Simulation summary

Formula & Symmetry & System & Functional & Result \\
\hline
Co$_7$IrNi$_2$ & C2/m & (100)-oriented surface, 12.5 Å film & LDA & density of states within about 0.2 eV of the Fermi level 1.394 states/eV per atom; spin polarisation near the Fermi level -50.94 %; largest spin moment on one atom 1.791 μB \\
CaZrN2 & Imma & - & r²SCAN & energy of formation -1.63 eV per atom \\